PBEsol predicts that AgCu (P63/mmc) has a lowest optical phonon at the zone centre (negative if imaginary) of 92.19 cm⁻¹.